First-principles data

compound, space group, system, theory, result, experiment
NiO3Tc, R3c, -, r2SCAN+U, total magnetic moment per atom 0.00 μB/atom, -
BeGeLi2O4, I-4, -, r2SCAN+rVV10, heat of formation -2.39 eV per atom, -
HfNiTe4, Pmn2_1, -, r2SCAN+rVV10, theoretical density 7.54 g cm⁻³; formation energy with respect to competing phases 65 meV/atom; cohesive energy (E_coh) 4.15 eV per atom; electronic DOS g(EF) 0.38 per eV per atom, -
Hf2Mo2N, P4/nmm, -, r2SCAN, cell volume per atom 15.1 Å3/atom, -
NaAgNb4Br4F24, P-1, -, rev-vdW-DF2, heat of formation -2.56 eV per atom, -
C2CuFeO6, P-1, -, r2SCAN+U+rVV10, calculated Eg 0.70 eV, -
CsO4Os, I4_1/a, -, r2SCAN, theoretical density 5.00 g cm⁻³; formation energy with respect to competing phases 8 meV/atom; cohesive energy (E_coh) 4.71 eV per atom, -
BBa2CuO5, P2/m, -, r2SCAN, total magnetic moment per atom 0.00 μB/atom, -
F3Y, P6_3/m, ISPIN = 1, r2SCAN+rVV10, theoretical density 4.61 g cm⁻³; cohesive energy (E_coh) 6.26 eV per atom, "F3Y (Pnma): cohesive energy = 6.14 eV per atom (heats of formation); F3Y (orthorhombic, Pnma): density = 5 g/cm³"
CdMn4Se5, Cmcm, -, HSE06, calculated direct band gap 2.40 eV, -
PW(112) slab, I4_1md, -, r2SCAN, surface energy σ 1.70 J/m², -
Sr3RuSb3, P1, -, r2SCAN, heat of formation -0.93 eV per atom, -
Al2Ge2O7, C2/c, -, r2SCAN, heat of formation -2.48 eV per atom, -
FeIrNa2O6, P2_1/c, -, r2SCAN+U, heat of formation -1.34 eV per atom, -
CaRuO3(O2), C2/m, -, r2SCAN, theoretical density 4.07 g cm⁻³; formation energy with respect to competing phases 112 meV/atom; cohesive energy (E_coh) 4.68 eV per atom, -
Ta2TcO7, I-4m2, "double counting: following, bands: r2scan, kelvin: 600", "r2SCAN+DMFT at 600 K, paramagnetic", long-time local moment from DMFT 2.62 μB; equal-time local moment from DMFT 2.85 μB, -
Li8O13S3, Fm-3c, -, r2SCAN, elastic shear modulus 18 GPa; Young's modulus 47 GPa, -
Cs4(CN)I3, Cm, (114) surface, r2SCAN, surface energy σ 0.13 J/m², -
Fe2IrPd, R-3m, -, r2SCAN, elastic shear modulus 96 GPa; Young's modulus 250 GPa, -
GeSe6Y2Zr, P2/c, -, r2SCAN+rVV10, heat of formation -1.59 eV per atom, -
Sn3Sb4, P-43m, (100) surface, r2SCAN+rVV10, surface energy σ 0.47 J/m², -
AlMgN3Sr2, C2/c, -, r2SCAN, calculated Eg 2.46 eV, -
CSb7, R3m, -, r2SCAN+rVV10, total magnetic moment per atom 0.00 μB/atom, -
gamma-N5P3, Imm2, -, r2SCAN, heat of formation -0.33 eV per atom, N5P3 (phase not stated): formation enthalpy = -71.4 kcal/mol (relative to white phosphorus)